Crystal  Symmetry  Case  Method  Remark  Result
InGaZnO4  P2/m  (O_i–O_i) defect complex, with its cations ordered, net spin 0 μB at charge 0 and 1 μB at charge -1, in a metastable form at charge 0  DD-r²SCAN  it has rearranged away from the named sites; one charge is never the lowest (negative U); the pair isn't bound at some charges  offset ΔQ of the potential energy curve minima for charge states 0 and -1 7.95 amu^½ Å; largest atomic displacement between the 0 and -1 charge states 1.30 Å
V2N  P-31m  vacancy-mediated migration of Na, on V's site, paired with a vacancy of V, rich limits set by the pure elements or spontaneous vacancies, ignoring other compounds  RPBE on r²SCAN geometries  the same calculation in r2SCAN missed its lab check; diffusion in real samples may be far faster  Q with thermal equilibrium vacancies (V-rich limit) 4.74 eV; Q with thermal equilibrium vacancies (N-rich limit) 3.47 eV
CH2CNH adsorbed on Al-terminated NiAl(100)  -  -  optB88-vdW//rev-vdW-DF2  the same calculation in rev-vdW-DF2 missed its lab check  adsorption energy, with more negative values meaning stronger binding -3.46 eV; formation energy (gas-phase references: CH4, NH3, H2) 0.77 eV
single Au adatom at a close-packed step of fcc Co(100)  -  -  transition-state theory on r²SCAN+rVV10 with RPBE's prefactor  this method missed its lab check on barriers  hop-over (roll-over) step-descent rate per path at 25 °C 970 s⁻¹; hop-over (roll-over) step-descent rate per path at 100 °C 67000 s⁻¹; hop-over (roll-over) step-descent rate per path at 250 °C 8.3e+06 s⁻¹; hop-over (roll-over) step-descent rate per path at 400 °C 1.2e+08 s⁻¹
amorphous In-Zn oxide (In:Zn = 2:1)  -  Zn atom (neighbours O at 2.05, 2.10, 2.10 and 2.23 Å; H at 1.70 Å; nearest metal Zn at 2.80 Å; 1.7 Å from the defect) at an O vacancy holding one H (charge -1; as H on metal; the missing O was bonded to 2 In and 1 Zn; nearest metals In at 1.4 Å, In at 2.0 Å, Zn at 3.1 Å, Zn at 3.2 Å and In at 3.7 Å)  r²SCAN  not checked against measurements; a learned potential made the glass; metals trap two of the electrons, and in HSE06 such forms are almost never as stable as charge +1; includes a lasting rearrangement of the glass; without the cell's charged background, about 0.2 eV higher per unit of positive charge; with the core hole its sign may differ  initial-state Zn 1s core-level shift (CLS) from the mean Zn binding energy in the defect-free film 0.45 eV; change in the atom's initial-state Zn 1s binding energy on introducing the defect 0.40 eV
CH3 on the Al-terminated RuAl(100) surface with a precoverage of 2.5 EtCp per nm²  -  1.61 nm² cell  rev-vdW-DF2  the layer rearranges into a higher form than its reference, and a lower one may exist; the search may have missed a lower arrangement of the layer  shortest adsorbate-to-substrate C–Al bond distance 2.02 Å; intra-adsorbate C–H bond length 1.10 Å
α-cristobalite SiO2(101) with 4.9 single Si-OH groups per nm²  -  etch step (*O)SiF3 + HF(g) + NH3(g) → *OH + NH3(g) + SiF4(g) (HF breaking the last Si-O back bond, with NH3 as the proton's relay; once the site has reacted with 2 HF), 1.63 nm² cell  ωB97M-V//r²SCAN+rVV10  not checked against measurements  energy change of reaction, separated reactants to products after desorption -0.10 eV; E(adsorbed products) − E(separated reactants) -0.94 eV; E_des of both gaseous products 0.84 eV
3C-SiC  F-43m  Mn on Si's site, net spin 2 μB at charge +1 and 3 μB at charge 0  HISS + one-dimensional multiphonon theory with HSE06 coupling  other routes probably dominate; such values missed their lab check badly, and real capture can be far faster  hole capture cross section by direct multiphonon emission at 300 K for the defect in charge state 0 2.1e-19 cm²
clean (110) surface of molybdenum  -  band of the antisymmetric Mo-O stretch of O bonded to three Mo (the higher in wavenumber of 2 such; one mode per cell) at the reacting site after the step OMe* → O* + CH3* (earlier: OMe is adsorbed alone), 1.1 nm² cell  rev-vdW-DF2  the product may have lower forms  bond length averaged over the stretching bonds 2.049 Å
second transition state in the aqueous cleavage of the Si-C bond of Si(OH)3-C6H5 (a cluster model of a low-k film, as made or after a plasma) by acid hydrolysis with H3O⁺  -  3 further explicit waters, etchant at 1 mol/L, direct path with no adduct; at this point: Si-O forms and Si-C breaks  ωB97M-V/SMD//B3LYP-D4  -  WBI(Si–C_leaving) 0.29; intrinsic atomic orbital partial charge on the central silicon atom 1.91 e; IAO-derived partial atomic charge on the C being displaced -0.37 e; forming-bond Si–O Wiberg index 0.12
bare monoclinic HfO2(001)  -  surface Hf atom (bonded to 4 O, and to N of the adsorbate; 0.8 Å below the adsorbate-free surface's top heavy atom) beside reacted SiMe3(NHSiMe3) (split into C3H10NSi (on Hf) and C3H9Si (on O)), coverage 0.95 per nm²  HSE06 ΔSCF on r²SCAN+rVV10 geometries  its lab check passed, but had no case like this; the surface is metastable, as it has a lower form; its calibration, in a metal, may not carry over; other products may be lower; less sure for a transition metal in a compound  E_B(Hf 4f7/2) (adsorbate-free surface E_vac = 0, calibrated to one experimental line) 22.08 eV
CH3OH(a) → CH2OH(a) + H(a) on Ti5Si3(0001)-Si/Ti  -  -  r²SCAN+rVV10//rev-vdW-DF2  not checked against measurements; run without spin, with rev-vdW-DF2's change with spin added; the program warned about an electronic state  reaction energy with each species adsorbed separately -1.87 eV
amorphous In-Ga oxide (In:Ga = 1:2)  -  In atom (bonded to 6 O at 2.08 to 2.45 Å), defect-free, quenched sample 5  HSE06 on r²SCAN geometries  such values missed their lab check, which had only other elements; a learned potential made the glass  ¹¹⁵In nuclear quadrupole coupling constant (C_Q) -276 MHz
In-Ga-O in the amorphous phase (In:Ga at. ratio 1:5)  -  Ga atom (bonded to 5 O; 3.10 Å from the defect) at an O vacancy with one H 3.0 Å away (charge -1; as H on metal; the missing O was bonded to 3 Ga; the metals nearest to the vacant site are Ga at 1.4 Å, Ga at 1.7 Å, Ga at 2.2 Å, Ga at 3.5 Å and Ga at 3.5 Å)  HSE06 on r²SCAN geometries  such values missed their lab check; a learned potential made the glass; metals trap two of the electrons, and in HSE06 such forms are almost never as stable as charge +1; includes a lasting rearrangement of the glass  quadrupole interaction constant C_Q of the ⁷¹Ga nucleus 9.4 MHz
corundum (Al2O3)  -  Ru_i defect, charge -1, spin 1/2, about C1 symmetry, nucleus: O with 3 Al at 1.86 to 2.01 Å and 1 Ru at 2.01 Å, 2.01 Å from the atom with the most spin  r²SCAN on HSE06 geometries  this charge is never the stable one; the sign means little, as η is near 1  ¹⁷O quadrupole coupling constant -3.71 MHz
gaseous RhClBr2  -  name: dibromochlororhodium  binary-encounter-Bethe (BEB) theory on G0W0 levels//ωB97X-D3(BJ)  not checked against measurements; a ground state's spin is unsure  total ionization cross section at an incident electron energy of 10 eV 0.0342 Å²; total ionization cross section at an incident electron energy of 12 eV 0.985 Å²; total ionization cross section at an incident electron energy of 15 eV 3.66 Å²; total ionization cross section at an incident electron energy of 20 eV 7.96 Å²; total ionization cross section at an incident electron energy of 30 eV 13.2 Å²; total ionization cross section at an incident electron energy of 50 eV 17.1 Å²